First-principles data

LAK on r²SCAN geometries predicts that an O atom (bonded to 1 Ga and 2 Zn; 3.48 Å from the defect) at interstitial H (charge -1; as a hydroxyl; nearest metals Zn at 2.4 Å, Zn at 2.5 Å, In at 2.7 Å, In at 2.8 Å and Ga at 3.2 Å) in melt-quenched amorphous InGaZnO4 (quench rate 270 K/ps) (remark: such values missed their lab check; a learned potential made the glass; metals trap two of the electrons, and in HSE06 such forms are almost never as stable as charge +1) has a ¹⁷O quadrupole coupling constant (C_Q) of 4.55 MHz.

LAK on r²SCAN geometries gives an O atom (bonded to 4 Zn; 3.04 Å from the defect) at interstitial H (charge +1; as a hydroxyl; nearest metals Zn at 2.4 Å, Zn at 2.6 Å, Zn at 2.6 Å, Zn at 2.6 Å and Zn at 2.7 Å) in amorphous ternary oxide containing gallium and zinc in a mole ratio of 1 to 5 (remark: such values missed their lab check; a learned potential made the glass; the sign means little, as η is near 1) a ¹⁷O quadrupole coupling constant (C_Q) of -2.10 MHz.

r²SCAN gives an O atom (bonded to 3 In; to 4 In without the defect; 1.98 Å from the defect) at an O vacancy (charge 0; the missing O was bonded to 4 In; nearest metals In at 1.8 Å, In at 2.2 Å, In at 2.9 Å, In at 3.0 Å and In at 3.1 Å) in In2O3 (amorphous) (remark: such values missed their lab check; a learned potential made the glass; it may ionize in a larger cell; includes a lasting rearrangement of the glass) a ¹⁷O quadrupole coupling constant (C_Q) of -3.52 MHz and a ηQ of 0.87.

HSE06 on r²SCAN geometries predicts that an O atom (bonded to 2 In and 2 Zn; 2.94 Å from the defect) at interstitial H (charge -1; as a hydroxyl; nearest metals In at 2.4 Å, In at 2.5 Å, Ga at 2.9 Å, Ga at 2.9 Å and In at 3.1 Å) in amorphous In-Ga-Zn oxide (In:Ga:Zn = 4:2:3) (remark: such values missed their lab check; a learned potential made the glass; it may ionize in a larger cell; metals trap two of the electrons, and in HSE06 such forms are almost never as stable as charge +1; includes a lasting rearrangement of the glass; the sign means little, as η is near 1) has a ¹⁷O quadrupole coupling constant (C_Q) of 1.79 MHz.

LAK on r²SCAN geometries gives an O atom (neighbours Zn at 2.07 Å (which has 5 O), In at 2.12 Å (5 O), Zn at 2.13 Å (4 O), In at 2.19 Å (5 O); 2.44 Å from the defect) at an O vacancy holding one H (charge +1; as H on metal; the missing O was bonded to 1 In and 3 Zn; nearest metals Zn at 1.8 Å, In at 2.1 Å, Zn at 2.4 Å, Zn at 2.4 Å and In at 3.6 Å) in In-Ga-Zn oxide (amorphous, 5:1:6 metal atomic ratio) (remark: such values missed their lab check; a learned potential made the glass) a ¹⁷O quadrupole coupling constant (C_Q) of -2.85 MHz and a ηQ of 0.41.

HSE06 on r²SCAN geometries gives an O atom (bonded to 3 In and 1 Ga; 3.98 Å from the defect) at interstitial H (charge +1; as a hydroxyl; nearest metals In at 2.7 Å, In at 2.8 Å, In at 2.9 Å, In at 3.0 Å and In at 3.1 Å) in In-Ga-Zn oxide (amorphous, 4:1:1 metal atomic ratio) (remark: such values missed their lab check; a learned potential made the glass; includes a lasting rearrangement of the glass) a ¹⁷O quadrupole coupling constant (C_Q) of -1.76 MHz.

HSE06 on r²SCAN geometries gives an O atom (bonded to 2 In and 1 Ga at 1.84 to 2.06 Å) in In-Ga-Zn oxide (amorphous, 1:1:2 metal atomic ratio) (defect-free, quenched sample 2) (remark: such values missed their lab check; a learned potential made the glass) a ¹⁷O quadrupole coupling constant (C_Q) of 6.54 MHz.

r²SCAN predicts that an O atom (bonded to 3 In and 1 Ga at 1.88 to 2.61 Å) in In-Ga-Zn oxide (amorphous, 2:2:1 metal atomic ratio) (defect-free, quenched sample 1) (remark: such values missed their lab check; a learned potential made the glass) has a ¹⁷O quadrupole coupling constant (C_Q) of -3.65 MHz and a ηQ of 0.37.

LAK on r²SCAN geometries gives an O atom (bonded to 3 Ga at 1.86 to 1.90 Å) in amorphous ternary oxide containing gallium and zinc in a mole ratio of 2 to 1 (defect-free, quenched sample 1) (remark: such values missed their lab check; a learned potential made the glass) a ¹⁷O quadrupole coupling constant (C_Q) of 4.53 MHz.

LAK on r²SCAN geometries gives an O atom (bonded to 1 Ga and 2 Zn; 2.99 Å from the defect) at an O vacancy holding one H (charge +1; as H on metal; the missing O was bonded to 2 Ga and 1 Zn; nearest metals Ga at 1.9 Å, Zn at 1.9 Å, Ga at 2.4 Å, Ga at 3.7 Å and Zn at 3.9 Å) in In-Ga-Zn oxide (amorphous, 1:3:2 metal atomic ratio) (remark: such values missed their lab check; a learned potential made the glass; the sign means little, as η is near 1) a ¹⁷O quadrupole coupling constant (C_Q) of 3.79 MHz.

r²SCAN predicts that an O atom (bonded to 2 In and 1 Ga; 1.88 Å from the defect) at interstitial H (charge +1; as a hydroxyl; nearest metals In at 2.5 Å, In at 2.7 Å, Zn at 2.8 Å, In at 2.9 Å and In at 3.0 Å) in In-Ga-Zn oxide (amorphous, 5:1:3 metal atomic ratio) (remark: such values missed their lab check; a learned potential made the glass) has a ¹⁷O quadrupole coupling constant (C_Q) of 4.09 MHz and a ηQ of 0.49.

HSE06 on r²SCAN geometries predicts that an O atom (bonded to 1 In, 1 Ga and 1 Zn; to 1 In, 2 Ga and 1 Zn without the defect; 2.09 Å from the defect) at interstitial H (charge +1; as a hydroxyl; nearest metals Zn at 2.4 Å, In at 2.6 Å, In at 2.6 Å, Ga at 2.9 Å and Ga at 3.0 Å) in In-Ga-Zn oxide (amorphous, 1:2:1 metal atomic ratio) (remark: such values missed their lab check; a learned potential made the glass) has a ¹⁷O quadrupole coupling constant (C_Q) of 4.61 MHz.

HSE06 on r²SCAN geometries predicts that an O atom (bonded to 2 In and 2 Ga at 1.93 to 2.15 Å) in amorphous In-Ga oxide (In:Ga = 1:1) (defect-free, quenched sample 1) (remark: such values missed their lab check; a learned potential made the glass) has a ¹⁷O quadrupole coupling constant (C_Q) of -1.91 MHz.

LAK on r²SCAN geometries gives an O atom (bonded to 3 In; 3.24 Å from the defect) at interstitial H (charge +1; as a hydroxyl; nearest metals In at 2.4 Å, In at 2.6 Å, In at 2.8 Å, In at 2.9 Å and In at 3.4 Å) in In-Ga-Zn oxide (amorphous, 3:1:2 metal atomic ratio) (remark: such values missed their lab check; a learned potential made the glass) a ¹⁷O quadrupole coupling constant (C_Q) of 4.36 MHz.

r²SCAN predicts that an O atom (bonded to 2 Ga and 1 Zn; 3.16 Å from the defect) at an O vacancy holding two H (charge 0; as two H on metals; the missing O was bonded to 1 In, 1 Ga and 1 Zn; nearest metals Ga at 2.2 Å, Zn at 2.2 Å, In at 2.3 Å, Zn at 3.3 Å and Zn at 3.5 Å) in In-Ga-Zn oxide (amorphous, 1:3:6 metal atomic ratio) (remark: such values missed their lab check; a learned potential made the glass) has a ¹⁷O quadrupole coupling constant (C_Q) of 4.87 MHz and a ηQ of 0.54.

LAK on r²SCAN geometries predicts that an O atom (bonded to 2 In and 1 Ga; 3.20 Å from the defect) at an O vacancy (charge 0; the missing O was bonded to 2 In and 2 Zn; nearest metals In at 1.8 Å, In at 2.2 Å, Zn at 2.4 Å, Zn at 3.0 Å and Zn at 3.4 Å) in amorphous In-Ga-Zn oxide (In:Ga:Zn = 1:1:4) (remark: such values missed their lab check; a learned potential made the glass; it may ionize in a larger cell) has a ¹⁷O quadrupole coupling constant (C_Q) of 4.18 MHz.

LAK on r²SCAN geometries predicts that an O atom (bonded to 2 In and 2 Zn; 3.00 Å from the defect) at an O vacancy (charge +2; the missing O was bonded to 3 In and 1 Zn; nearest metals In at 2.3 Å, Zn at 2.5 Å, In at 2.7 Å, In at 3.2 Å and In at 3.3 Å) in amorphous ternary oxide containing indium and zinc in a mole ratio of 1 to 2 (remark: such values missed their lab check; a learned potential made the glass) has a ¹⁷O quadrupole coupling constant (C_Q) of 2.54 MHz.

HSE06 on r²SCAN geometries predicts that an O atom (bonded to 3 In and 1 Zn at 2.01 to 2.20 Å) in In-Ga-Zn oxide (amorphous, 3:2:1 metal atomic ratio) (defect-free, quenched sample 1) (remark: such values missed their lab check; a learned potential made the glass) has a ¹⁷O quadrupole coupling constant (C_Q) of 3.25 MHz.

HSE06 on r²SCAN geometries gives an O atom (bonded to 1 In and 2 Ga at 1.84 to 2.06 Å) in In-Ga-Zn oxide (amorphous, 2:1:1 metal atomic ratio) (defect-free, quenched sample 3) (remark: such values missed their lab check; a learned potential made the glass) a ¹⁷O quadrupole coupling constant (C_Q) of 5.51 MHz.

r²SCAN gives an O atom (bonded to 3 Ga; 3.59 Å from the defect) at interstitial H (charge -1; as H on metal; nearest metals Ga at 1.6 Å, In at 2.5 Å, Ga at 3.0 Å, Ga at 3.2 Å and Ga at 3.5 Å) in amorphous In-Ga oxide (In:Ga = 1:5) (remark: such values missed their lab check; a learned potential made the glass; usually not the lowest form at this charge) a ¹⁷O quadrupole coupling constant (C_Q) of 5.05 MHz and a ηQ of 0.54.